## a-In–Ga–Zn–O with cation ratio In:Ga:Zn = 5:1:6, O atom (bonded to 1 In and 2 Zn; 2.73 Å from the defect) at interstitial H (charge -1; as a hydroxyl; nearest metals Zn at 2.5 Å, Zn at 2.6 Å, Ga at 2.7 Å, In at 2.7 Å and In at 2.8 Å)
r2SCAN results
remark: not checked against measurements; a learned potential made the glass; it may ionize in a larger cell; metals trap two of the electrons, and in HSE06 such forms are almost never as stable as charge +1; includes a lasting rearrangement of the glass; without the cell's charged background, about 0.2 eV higher per unit of positive charge; with the core hole its sign may differ
initial-state contribution to the O 1s binding energy shift from the average over O atoms in the defect-free film: -0.21 eV
initial-state contribution to the O 1s binding energy shift, referenced to the same atom with no defect present: -0.08 eV

## am-Ga2O3, O atom (bonded to 3 Ga; 2.81 Å from the defect) at an O vacancy with one H 3.0 Å away (charge -1; as H on metal; the missing O was bonded to 3 Ga; the metals nearest to the vacant site are Ga at 1.0 Å, Ga at 1.8 Å, Ga at 2.5 Å, Ga at 3.0 Å and Ga at 3.2 Å)
r2SCAN results
remark: not checked against measurements; a learned potential made the glass; metals trap two of the electrons; includes a lasting rearrangement of the glass; without the cell's charged background, about 0.2 eV higher per unit of positive charge; with the core hole its sign may differ
initial-state contribution to the O 1s binding energy shift from the average over O atoms in the defect-free film: 0.05 eV
initial-state contribution to the O 1s binding energy shift, referenced to the same atom with no defect present: -0.41 eV

## amorphous Ga-Zn oxide (Ga:Zn = 1:1), O atom (bonded to 1 Ga and 2 Zn; 3.11 Å from the defect) at an O vacancy (charge +2; the missing O was bonded to 2 Ga and 1 Zn; nearest metals Ga at 1.7 Å, Ga at 2.0 Å, Zn at 2.3 Å, Ga at 2.6 Å and Ga at 2.7 Å)
r2SCAN results
remark: not checked against measurements; a learned potential made the glass; without the cell's charged background, about 0.2 eV higher per unit of positive charge; with the core hole its sign may differ
initial-state contribution to the O 1s binding energy shift from the average over O atoms in the defect-free film: -0.19 eV
initial-state contribution to the O 1s binding energy shift, referenced to the same atom with no defect present: -0.12 eV

## indium gallium oxide (amorphous, 1 In per 1 Ga), O atom (bonded to 4 In; 3.08 Å from the defect) at interstitial H (charge -1; as a hydroxyl; nearest metals Ga at 2.3 Å, Ga at 2.5 Å, In at 2.5 Å, In at 3.2 Å and In at 3.2 Å)
r2SCAN results
remark: not checked against measurements; a learned potential made the glass; metals trap two of the electrons, and in HSE06 such forms are almost never as stable as charge +1; includes a lasting rearrangement of the glass; without the cell's charged background, about 0.2 eV higher per unit of positive charge; with the core hole its sign may differ
initial-state contribution to the O 1s binding energy shift from the average over O atoms in the defect-free film: -0.61 eV
initial-state contribution to the O 1s binding energy shift, referenced to the same atom with no defect present: -0.34 eV

## indium zinc oxide (amorphous, 2 In per 1 Zn), O atom (bonded to 4 In; 3.45 Å from the defect) at interstitial H (charge -1; as a hydroxyl; nearest metals Zn at 2.5 Å, In at 2.6 Å, In at 2.6 Å, Zn at 2.7 Å and In at 2.9 Å)
r2SCAN results
remark: not checked against measurements; a learned potential made the glass; it may ionize in a larger cell; metals trap two of the electrons, and in HSE06 such forms are almost never as stable as charge +1; includes a lasting rearrangement of the glass; without the cell's charged background, about 0.2 eV higher per unit of positive charge; with the core hole its sign may differ
initial-state contribution to the O 1s binding energy shift from the average over O atoms in the defect-free film: 0.19 eV
initial-state contribution to the O 1s binding energy shift, referenced to the same atom with no defect present: 0.46 eV

## a-In–Ga–Zn–O with cation ratio In:Ga:Zn = 1:3:6, O atom (bonded to 4 Zn; 3.80 Å from the defect) at an O vacancy (charge 0; the missing O was bonded to 2 Ga and 1 Zn; nearest metals Ga at 1.5 Å, Ga at 1.6 Å, Zn at 2.4 Å, Ga at 3.3 Å and Zn at 3.5 Å)
r2SCAN results
remark: not checked against measurements; a learned potential made the glass; with the core hole its sign may differ
initial-state contribution to the O 1s binding energy shift from the average over O atoms in the defect-free film: 0.59 eV
initial-state contribution to the O 1s binding energy shift, referenced to the same atom with no defect present: 0.42 eV

## indium gallium oxide (amorphous, 2 In per 1 Ga), O atom (bonded to 4 In; 2.86 Å from the defect) at interstitial H (charge -1; as a hydroxyl; nearest metals In at 2.6 Å, In at 2.6 Å, Ga at 2.8 Å, Ga at 2.9 Å and In at 2.9 Å)
r2SCAN results
remark: not checked against measurements; a learned potential made the glass; it may ionize in a larger cell; metals trap two of the electrons, and in HSE06 such forms are almost never as stable as charge +1; includes a lasting rearrangement of the glass; without the cell's charged background, about 0.2 eV higher per unit of positive charge; with the core hole its sign may differ
initial-state contribution to the O 1s binding energy shift from the average over O atoms in the defect-free film: -0.43 eV
initial-state contribution to the O 1s binding energy shift, referenced to the same atom with no defect present: 0.02 eV

## indium gallium oxide (amorphous, 1 In per 2 Ga), O atom (bonded to 3 In and 1 Ga; to 2 In and 1 Ga without the defect; 2.40 Å from the defect) at interstitial H (charge -1; as H on metal; nearest metals Ga at 1.8 Å, In at 2.0 Å, In at 2.1 Å, Ga at 3.0 Å and Ga at 3.6 Å)
r2SCAN results
remark: not checked against measurements; a learned potential made the glass; usually not the lowest form at this charge; without the cell's charged background, about 0.2 eV higher per unit of positive charge; with the core hole its sign may differ
initial-state contribution to the O 1s binding energy shift from the average over O atoms in the defect-free film: 0.38 eV
initial-state contribution to the O 1s binding energy shift, referenced to the same atom with no defect present: 0.11 eV

## gallium zinc oxide (amorphous, 1 Ga per 5 Zn), O atom (bonded to 1 Ga and 2 Zn; 3.18 Å from the defect) at an O vacancy holding one H (charge +1; as H on metal; the missing O was bonded to 4 Zn; nearest metals Zn at 1.9 Å, Zn at 2.0 Å, Zn at 2.0 Å, Zn at 2.4 Å and Zn at 3.1 Å)
r2SCAN results
remark: not checked against measurements; a learned potential made the glass; without the cell's charged background, about 0.2 eV higher per unit of positive charge; with the core hole its sign may differ
initial-state contribution to the O 1s binding energy shift from the average over O atoms in the defect-free film: -0.39 eV
initial-state contribution to the O 1s binding energy shift, referenced to the same atom with no defect present: -0.04 eV

## a-In–Ga–Zn–O with cation ratio In:Ga:Zn = 1:1:2, O atom (bonded to 2 In and 2 Zn; 2.84 Å from the defect) at interstitial H (charge -1; as H on metal; nearest metals Ga at 1.7 Å, Zn at 2.2 Å, In at 2.2 Å, Zn at 2.8 Å and In at 3.1 Å)
r2SCAN results
remark: not checked against measurements; a learned potential made the glass; usually not the lowest form at this charge; without the cell's charged background, about 0.2 eV higher per unit of positive charge; with the core hole its sign may differ
initial-state contribution to the O 1s binding energy shift from the average over O atoms in the defect-free film: -0.34 eV
initial-state contribution to the O 1s binding energy shift, referenced to the same atom with no defect present: -0.06 eV

## a-In–Ga–Zn–O with cation ratio In:Ga:Zn = 2:1:1, O atom (bonded to 2 In, 1 Ga and 1 Zn; 3.03 Å from the defect) at an O vacancy holding two H (charge +2; as one H on metal and a hydroxyl; the missing O was bonded to 1 In, 2 Ga and 1 Zn; nearest metals Ga at 1.7 Å, Zn at 2.0 Å, In at 2.2 Å, Ga at 2.9 Å and In at 3.8 Å)
r2SCAN results
remark: not checked against measurements; a learned potential made the glass; without the cell's charged background, about 0.2 eV higher per unit of positive charge; with the core hole its sign may differ
initial-state contribution to the O 1s binding energy shift from the average over O atoms in the defect-free film: 0.68 eV
initial-state contribution to the O 1s binding energy shift, referenced to the same atom with no defect present: 0.18 eV

## amorphous Ga-Zn oxide (Ga:Zn = 2:1), O atom (bonded to 1 Ga and 2 Zn; to 1 Ga and 3 Zn without the defect; 3.77 Å from the defect) at interstitial H (charge -1; as a hydroxyl; nearest metals Ga at 2.5 Å, Ga at 2.7 Å, Ga at 3.1 Å, Ga at 3.3 Å and Ga at 3.3 Å)
r2SCAN results
remark: not checked against measurements; a learned potential made the glass; metals trap two of the electrons; includes a lasting rearrangement of the glass; without the cell's charged background, about 0.2 eV higher per unit of positive charge; with the core hole its sign may differ
initial-state contribution to the O 1s binding energy shift from the average over O atoms in the defect-free film: -0.53 eV
initial-state contribution to the O 1s binding energy shift, referenced to the same atom with no defect present: -0.38 eV

## amorphous Ga-Zn oxide (Ga:Zn = 5:1), O atom (bonded to 4 Ga; 2.91 Å from the defect) at an O vacancy holding one H (charge +1; as H on metal; the missing O was bonded to 3 Ga; nearest metals Ga at 1.7 Å, Ga at 2.7 Å, Ga at 2.8 Å, Ga at 3.1 Å and Ga at 3.4 Å)
r2SCAN results
remark: not checked against measurements; a learned potential made the glass; without the cell's charged background, about 0.2 eV higher per unit of positive charge; with the core hole its sign may differ
initial-state contribution to the O 1s binding energy shift from the average over O atoms in the defect-free film: 0.53 eV
initial-state contribution to the O 1s binding energy shift, referenced to the same atom with no defect present: -0.32 eV

## a-In–Ga–Zn–O with cation ratio In:Ga:Zn = 2:3:1, O atom (bonded to 1 In, 1 Ga and 1 Zn; 3.14 Å from the defect) at an O vacancy (charge +2; the missing O was bonded to 1 In and 2 Ga; nearest metals In at 1.9 Å, Ga at 2.5 Å, Ga at 2.6 Å, Ga at 3.0 Å and Ga at 3.3 Å)
r2SCAN results
remark: not checked against measurements; a learned potential made the glass; without the cell's charged background, about 0.2 eV higher per unit of positive charge; with the core hole its sign may differ
initial-state contribution to the O 1s binding energy shift from the average over O atoms in the defect-free film: 0.26 eV
initial-state contribution to the O 1s binding energy shift, referenced to the same atom with no defect present: -0.12 eV

## a-In–Ga–Zn–O with cation ratio In:Ga:Zn = 1:2:1, O atom (bonded to 1 In, 1 Ga and 1 Zn; 3.73 Å from the defect) at an O vacancy (charge +2; the missing O was bonded to 1 In, 1 Ga and 2 Zn; nearest metals Ga at 2.5 Å, In at 2.6 Å, Zn at 2.6 Å, Zn at 3.4 Å and Ga at 3.5 Å)
r2SCAN results
remark: not checked against measurements; a learned potential made the glass; without the cell's charged background, about 0.2 eV higher per unit of positive charge; with the core hole its sign may differ
initial-state contribution to the O 1s binding energy shift from the average over O atoms in the defect-free film: 0.72 eV
initial-state contribution to the O 1s binding energy shift, referenced to the same atom with no defect present: 0.63 eV

## a-In–Ga–Zn–O with cation ratio In:Ga:Zn = 3:2:1, O atom (bonded to 3 In and 1 Ga; 3.01 Å from the defect) at interstitial H (charge +1; as a hydroxyl; nearest metals In at 2.6 Å, In at 2.6 Å, Ga at 2.6 Å, Ga at 2.7 Å and In at 3.0 Å)
r2SCAN results
remark: not checked against measurements; a learned potential made the glass; without the cell's charged background, about 0.2 eV higher per unit of positive charge; with the core hole its sign may differ
initial-state contribution to the O 1s binding energy shift from the average over O atoms in the defect-free film: -0.29 eV
initial-state contribution to the O 1s binding energy shift, referenced to the same atom with no defect present: 0.34 eV

## amorphous In-Zn oxide (In:Zn = 1:2), O atom (bonded to 2 In and 2 Zn; 3.60 Å from the defect) at interstitial H (charge +1; as a hydroxyl; nearest metals Zn at 2.3 Å, Zn at 2.5 Å, In at 2.7 Å, In at 2.7 Å and In at 2.7 Å)
r2SCAN results
remark: not checked against measurements; a learned potential made the glass; without the cell's charged background, about 0.2 eV higher per unit of positive charge; with the core hole its sign may differ
initial-state contribution to the O 1s binding energy shift from the average over O atoms in the defect-free film: 0.15 eV
initial-state contribution to the O 1s binding energy shift, referenced to the same atom with no defect present: 0.03 eV

## a-In–Ga–Zn–O with cation ratio In:Ga:Zn = 3:1:1, O atom (bonded to 2 In, 1 Ga and 1 Zn; 3.07 Å from the defect) at an O vacancy (charge +2; the missing O was bonded to 3 In and 1 Zn; nearest metals In at 2.5 Å, In at 2.6 Å, Zn at 2.7 Å, In at 2.9 Å and In at 3.4 Å)
r2SCAN results
remark: not checked against measurements; a learned potential made the glass; without the cell's charged background, about 0.2 eV higher per unit of positive charge; with the core hole its sign may differ
initial-state contribution to the O 1s binding energy shift from the average over O atoms in the defect-free film: 0.36 eV
initial-state contribution to the O 1s binding energy shift, referenced to the same atom with no defect present: 0.03 eV

## indium gallium oxide (amorphous, 1 In per 5 Ga), O atom (bonded to 3 Ga; 2.69 Å from the defect) at an O vacancy holding one H (charge +1; as H on metal; the missing O was bonded to 3 Ga; nearest metals Ga at 1.8 Å, Ga at 2.0 Å, Ga at 2.1 Å, Ga at 3.1 Å and Ga at 3.6 Å)
r2SCAN results
remark: not checked against measurements; a learned potential made the glass; without the cell's charged background, about 0.2 eV higher per unit of positive charge; with the core hole its sign may differ
initial-state contribution to the O 1s binding energy shift from the average over O atoms in the defect-free film: -0.25 eV
initial-state contribution to the O 1s binding energy shift, referenced to the same atom with no defect present: -0.11 eV

## a-In–Ga–Zn–O with cation ratio In:Ga:Zn = 1:3:2, O atom (bonded to 2 In, 1 Ga and 1 Zn; to 2 In and 1 Ga without the defect; 3.67 Å from the defect) at an O vacancy (charge 0; the missing O was bonded to 1 In, 1 Ga and 2 Zn; nearest metals In at 1.5 Å, Zn at 1.8 Å, Ga at 2.0 Å, Zn at 2.5 Å and Ga at 3.6 Å)
r2SCAN results
remark: not checked against measurements; a learned potential made the glass; with the core hole its sign may differ
initial-state contribution to the O 1s binding energy shift from the average over O atoms in the defect-free film: -0.35 eV
initial-state contribution to the O 1s binding energy shift, referenced to the same atom with no defect present: -0.21 eV

## InGaZnO4 quenched into the amorphous state at 3 K ps⁻¹, O atom (bonded to 1 In, 1 Ga and 2 Zn; 2.91 Å from the defect) at an O vacancy (charge +2; the missing O was bonded to 2 In, 1 Ga and 1 Zn; nearest metals Zn at 2.3 Å, Ga at 2.3 Å, In at 2.4 Å, In at 2.4 Å and Zn at 3.7 Å)
r2SCAN results
remark: not checked against measurements; a learned potential made the glass; without the cell's charged background, about 0.2 eV higher per unit of positive charge; with the core hole its sign may differ
initial-state contribution to the O 1s binding energy shift from the average over O atoms in the defect-free film: 0.12 eV
initial-state contribution to the O 1s binding energy shift, referenced to the same atom with no defect present: 0.21 eV

## indium gallium oxide (amorphous, 3 In per 1 Ga), O atom (bonded to 4 In; 3.46 Å from the defect) at interstitial H (charge +1; as a hydroxyl; nearest metals Ga at 2.2 Å, In at 2.6 Å, In at 3.0 Å, Ga at 3.1 Å and In at 3.2 Å)
r2SCAN results
remark: not checked against measurements; a learned potential made the glass; without the cell's charged background, about 0.2 eV higher per unit of positive charge; with the core hole its sign may differ
initial-state contribution to the O 1s binding energy shift from the average over O atoms in the defect-free film: 0.00 eV
initial-state contribution to the O 1s binding energy shift, referenced to the same atom with no defect present: 0.09 eV

## indium zinc oxide (amorphous, 1 In per 1 Zn), O atom (bonded to 3 In and 1 Zn; 2.89 Å from the defect) at interstitial H (charge -1; as H on metal; nearest metals Zn at 1.6 Å, Zn at 1.6 Å, In at 2.9 Å, In at 2.9 Å and In at 3.2 Å)
r2SCAN results
remark: not checked against measurements; a learned potential made the glass; usually not the lowest form at this charge; includes a lasting rearrangement of the glass; without the cell's charged background, about 0.2 eV higher per unit of positive charge; with the core hole its sign may differ
initial-state contribution to the O 1s binding energy shift from the average over O atoms in the defect-free film: 0.21 eV
initial-state contribution to the O 1s binding energy shift, referenced to the same atom with no defect present: -0.04 eV

## amorphous Ga-Zn oxide (Ga:Zn = 1:2), O atom (bonded to 3 Ga and 1 Zn; to 3 Ga without the defect; 2.90 Å from the defect) at an O vacancy holding one H (charge +1; as H on metal; the missing O was bonded to 1 Ga and 2 Zn; nearest metals Ga at 1.7 Å, Zn at 2.0 Å, Zn at 2.1 Å, Ga at 3.0 Å and Zn at 3.4 Å)
r2SCAN results
remark: not checked against measurements; a learned potential made the glass; without the cell's charged background, about 0.2 eV higher per unit of positive charge; with the core hole its sign may differ
initial-state contribution to the O 1s binding energy shift from the average over O atoms in the defect-free film: 0.77 eV
initial-state contribution to the O 1s binding energy shift, referenced to the same atom with no defect present: 0.43 eV